First-principles data

Q: What does PET-OMat-S (machine-learned potential) give for orthorhombic PtCoFe2 (No. 47)?
A: The bulk modulus is 186 GPa.

Q: What does PBE give for orthorhombic ScSbO4 (No. 65) (strained +1.8% in shear between [001] and [010]) (remark: doubtful: the differences between the cells may be largely numerical noise or rounding)?
A: The mean electron mass is 0.33 electron masses.

Task: estimate the PBE+D3+SOC result for monoclinic ZnCdMg2Te4 (No. 6).
Answer: hole mass (harmonic mean over directions) 0.283 m_e

Measurements on Lu2ZnS4 (olivine type, Pnma) find a band gap of 3.7 eV.
Task: estimate the LAK result for Lu2ZnS4 (Fd-3m).
Answer: calculated smallest direct gap 1.510 eV